First-principles data

r2SCAN run on Zr₈Ga₄CN₃ (0001) surface (P3̄m1) finished: surface energy = 2.08 J/m2
r2SCAN+rVV10 run on HfNbB₂ (111) surface (Amm2) finished: surface energy = 3.22 J/m2
r2SCAN run on Nb₅W₄ (301) surface (I4/mmm) finished: surface energy = 2.78 J/m2
r2SCAN run on HfCoSn (F-43m), (110) surface, no spin finished: surface energy = 1.68 J/m2
r2SCAN run on ilmenite-type MnSnO3 (R-3), (0001) surface finished: surface energy = 0.72 J/m2
r2SCAN+rVV10 run on As₂TeSe₂ (401̄) surface (C2/m) finished: surface energy = 0.28 J/m2
r2SCAN+rVV10 run on Re4As5S4 (F-43m), (511) surface finished: surface energy = 1.15 J/m2
r2SCAN run on CaCo₂Si₃ (116) surface (I4/mmm), no spin finished: surface energy = 1.51 J/m2
r2SCAN run on HfTiCN (R3m), (10-14) surface finished: surface energy = 1.62 J/m2
r2SCAN+rVV10 run on Li₂CdSnSe₄ (100) surface (Pna2₁) finished: surface energy = 0.39 J/m2
r2SCAN run on Sc2CdGe2 (P4/mbm), (310) surface finished: surface energy = 1.14 J/m2
r2SCAN run on Bi₂GeO₅ (311) surface (Cmc2₁) finished: surface energy = 0.78 J/m2
PBEsol run on Sc₃SbTe₂ (011̄2) surface (R3̄m) finished: surface energy = 0.72 J/m2
r2SCAN run on CdIn₂SnO₆ (0001) surface (R3) (remark: may be polar) finished: surface energy = 1.28 J/m2
r2SCAN+rVV10 run on KRu₂Sb₂ (001) surface (I4/mmm) finished: surface energy = 0.47 J/m2
r2SCAN+rVV10 run on CaSn₄Te₅ (112) surface (I4/mmm) (remark: perhaps lowered by a distortion) finished: surface energy = 0.37 J/m2
r2SCAN run on FeGeSi30 (P1), (01-1) surface, no spin (remark: may be polar) finished: surface energy = 1.46 J/m2
r2SCAN run on MnCo8 (I4/mmm), (301) surface finished: surface energy = 2.38 J/m2
r2SCAN+rVV10 run on samarium tribromide (023) surface (Cmcm) finished: surface energy = 0.25 J/m2
r2SCAN run on double perovskite Ca₂MgIrO₆ (113̄) surface finished: surface energy = 1.35 J/m2
r2SCAN run on Sc₆Rh₂Sn (100) surface (Immm) finished: surface energy = 1.24 J/m2
r2SCAN run on PrAgSn (101̄3) surface (P6₃mc) finished: surface energy = 1.05 J/m2
r2SCAN run on Ca2PtSi (P21/m), (10-1) surface finished: surface energy = 0.62 J/m2
r2SCAN+rVV10 run on Mg2CdSe3 (Cmc21), (010) surface finished: surface energy = 0.53 J/m2
r2SCAN run on La₆Sn₃O₂ (011) surface (Cmmm) finished: surface energy = 0.73 J/m2
r2SCAN+rVV10 run on ordered Sc₀.₁₂₅Ga₀.₈₇₅N (021) surface (Cm) finished: surface energy = 1.94 J/m2
r2SCAN+rVV10 run on InAlBi2 (P-4m2), (001) surface finished: surface energy = 0.56 J/m2
r2SCAN+rVV10 run on Cu2MgSiTe3S (Cm), (001) surface (remark: may be polar) finished: surface energy = 0.78 J/m2
r2SCAN+rVV10 run on YMgGa (213̄1) surface (P6̄2m) finished: surface energy = 1.43 J/m2
r2SCAN run on tetragonal anhydrous beryllium sulfate (100) surface finished: surface energy = 0.56 J/m2
r2SCAN run on CaAl2Se4 (Fddd), (001) surface (remark: may be polar) finished: surface energy = 0.92 J/m2
r2SCAN+rVV10 run on KRh₄As₁₂ (110) surface (Im3̄) finished: surface energy = 1.22 J/m2